compound & space group & system & functional & result \\
\hline
Co1 Hf1 Si1 & Pnma & aluminum on the cobalt site (Al$_{\mathrm{Co}}$), doped with 12.5% aluminum & r2SCAN & lattice parameter along the a axis 6.388 Å; unit-cell parameter b 3.799 Å; c lattice constant 7.142 Å; average distance from the impurity site to the 4 nearest atoms 2.483 Å; per-atom volume change ΔV/V$_0$ 1.602 % \\
O16 Sn7 Ti1 & C2 & - & DSH & computed E$_{gap}$ 4.62 eV \\